Simulation summary

1. CaMn2As2 (space group P-3m1), (10-11)-oriented surface, terminated by Mn over As: DFT-r2SCAN surface energy 0.62 J m-2
2. O1-LiTiS2, (10-10)-oriented surface, terminated by S over LiTi: DFT-r2SCAN surface energy 0.70 J m-2
3. Sr3Se2S (space group Immm), (0 1 0)-oriented surface, terminated by Sr3Se2S over Sr3Se2S: r²SCAN+rVV10 surface energy 0.53 J m-2
4. A15 V3As (space group Pm-3n), (211) surface, ending in V over VAs: DFT-r2SCAN surface energy 2.34 J m-2
5. rutile GeO2 (space group P42/mnm), (110) surface, ending in O over Ge2O2: DFT-r2SCAN surface energy 1.19 J m-2
6. Ho2Zn(SO4)2(TeO3)2 (space group P-1), (0 0 1)-oriented surface, terminated by Ho over O: DFT-r2SCAN surface energy 0.76 J m-2
7. Na2UO2(BO3) (space group Cmcm), (1 0 0)-oriented surface, terminated by Na (out of NaO) over O (out of NaO) and UO3B: r²SCAN+U surface energy 0.65 J m-2
8. orthorhombic-I HfO2 (space group Pbca), (1 2 1)-oriented surface, terminated by O over 4 O: DFT-r2SCAN surface energy 1.37 J m-2
9. MgHg2CdSe4 (space group I-42m), (102) surface, ending in MgHg2CdSe4 over MgHg2CdSe4: r²SCAN+rVV10 surface energy 0.42 J m-2
10. Dy2CoGe2 (space group C2/m), (0 0 1)-oriented surface, terminated by Dy over Ge: DFT-r2SCAN surface energy 1.23 J m-2
11. ThReB4 (space group Cmmm), (0 1 0)-oriented surface, terminated by Th over 2 B: DFT-r2SCAN surface energy 2.36 J m-2
12. fluorite-type HoH2, (1 0 0)-oriented surface, terminated by a half-occupied layer of Ho over 2 H: DFT-r2SCAN surface energy 2.06 J m-2
13. CdAl4Sb4S (space group R3m), (11-20)-oriented surface, terminated by CdAl4Sb4S over CdAl4Sb4S: r²SCAN+rVV10 surface energy 0.69 J m-2
14. KHC2O4 (space group P2_1/c), (1 0 -2)-oriented surface, terminated by K over HCO3: r²SCAN+rVV10 surface energy 0.19 J m-2
15. BaCuSi (space group P2_13), (1 1 0)-oriented surface, terminated by a half-occupied layer of Ba over BaCuSi: DFT-r2SCAN surface energy 0.72 J m-2
16. CaLa5In3 (space group P-62m), (10-10) surface, ending in La2In over CaLaIn: DFT-r2SCAN surface energy 0.81 J m-2